DFT results

Mn2Pt3 (I4/mmm, tetragonal) / r2SCAN (remark: not the ground state; without LO-TO splitting) / highest-frequency Γ mode without LO–TO splitting: 251 cm⁻¹
BeMg3S2Se2 (R3m) / PBEsol (remark: without LO-TO splitting) / highest-frequency Γ mode without LO–TO splitting: 583 cm⁻¹
RbHgInBr6 (P312, trigonal) / r2SCAN (remark: without LO-TO splitting) / highest-frequency Γ mode without LO–TO splitting: 180 cm⁻¹
BaSr2CaSe4 (P2/m), -3% uniaxial strain along [100] / rev-vdW-DF2 (remark: without LO-TO splitting) / highest-frequency Γ mode without LO–TO splitting: 193 cm⁻¹
BiSCl (P21/m, monoclinic) / r²SCAN+D3(BJ) (remark: without LO-TO splitting) / highest-frequency Γ mode without LO–TO splitting: 273 cm⁻¹
V2Se (P4/nmm), on the lattice of Ta2Se / r²SCAN+D3(BJ) (remark: without LO-TO splitting) / highest-frequency Γ mode without LO–TO splitting: 319 cm⁻¹
CuIn3Sb2S2 (P-4m2, tetragonal) / r2SCAN (remark: without LO-TO splitting) / highest-frequency Γ mode without LO–TO splitting: 267 cm⁻¹
W2SiGe (Pmmm, orthorhombic) / PBEsol (remark: without LO-TO splitting) / highest-frequency Γ mode without LO–TO splitting: 335 cm⁻¹
ScGaWO6 (P-31c, trigonal) / HSE06 (remark: without LO-TO splitting) / highest-frequency Γ mode without LO–TO splitting: 841 cm⁻¹
Rb2AlH5 (P4/mmm, tetragonal), with the lattice vectors of Cs2AlH5 / HSE12 (remark: without LO-TO splitting) / highest-frequency Γ mode without LO–TO splitting: 1479 cm⁻¹
Ga3Al3P2Sb4 (P3m1, trigonal) / r2SCAN (remark: without LO-TO splitting) / highest-frequency Γ mode without LO–TO splitting: 419 cm⁻¹
CrMn2Si (Fm-3m) / PBEsol (remark: without LO-TO splitting) / highest-frequency Γ mode without LO–TO splitting: 383 cm⁻¹
NaLiO2 (P-6m2) / LDA (remark: without LO-TO splitting) / highest-frequency Γ mode without LO–TO splitting: 731 cm⁻¹
Ti (P6/mmm), +1.5% uniaxial strain along [0001] / HSE06 (remark: without LO-TO splitting) / highest-frequency Γ mode without LO–TO splitting: 245 cm⁻¹
RuPb2 (I4/mcm), at 4.5 GPa / PBEsol (remark: without LO-TO splitting) / highest-frequency Γ mode without LO–TO splitting: 201 cm⁻¹
Nd3SrN (Pm-3m, cubic) / HSE06 (remark: without LO-TO splitting) / highest-frequency Γ mode without LO–TO splitting: 132 cm⁻¹
MgTlAsCl6 (P312), on the lattice of MgTlSbCl6 / r2SCAN (remark: without LO-TO splitting) / highest-frequency Γ mode without LO–TO splitting: 279 cm⁻¹
AgSc3As2Se2 (P-4m2, tetragonal) / SevenNet-l3i5 (machine-learned potential) (remark: without LO-TO splitting) / highest-frequency Γ mode without LO–TO splitting: 235 cm⁻¹
Rb2AgZrOF5 (I4mm, tetragonal) / r2SCAN (remark: without LO-TO splitting) / highest-frequency Γ mode without LO–TO splitting: 795 cm⁻¹
stannite-type Cu2ZnSiTe4 / r2SCAN (remark: without LO-TO splitting) / highest-frequency Γ mode without LO–TO splitting: 347 cm⁻¹
NaTl3Br4 (Cmmm, orthorhombic), uniaxial strain ∥ [010]: +2% / PBEsol (remark: without LO-TO splitting) / highest-frequency Γ mode without LO–TO splitting: 117 cm⁻¹
InCu2PSe4 (I-42m) / r2SCAN (remark: without LO-TO splitting) / highest-frequency Γ mode without LO–TO splitting: 228 cm⁻¹
CdSn3Se4 (P4/mmm, tetragonal) / r2SCAN (remark: without LO-TO splitting) / highest-frequency Γ mode without LO–TO splitting: 148 cm⁻¹
Ti2RhPtSi2 (P-6m2), on the lattice of Ti2RhPtGa2 / HSE06 (remark: without LO-TO splitting) / highest-frequency Γ mode without LO–TO splitting: 324 cm⁻¹